{"formula": "Ir growth on Ir(111) by thermal ALD with alternating pulses of Ir(C2H4)2(acac) and (CH3)2NNH2", "case": "doses: 10 Pa for 2 s then 100 Pa for 10 s, with 5 s purges, acac: acetylacetonate", "xc": "a mean-field microkinetic model on rev-vdW-DF2 (worse than guessing on published processes)", "remark": "this model missed its lab check; the model has no sink for the precursor's carbon, so any that stays limits growth; no growth of Ir, with solid C favoured; that may be false, as this functional puts deposition too far uphill", "net Ir loading per cycle at T = 100 °C [atoms/nm²]": 0.00}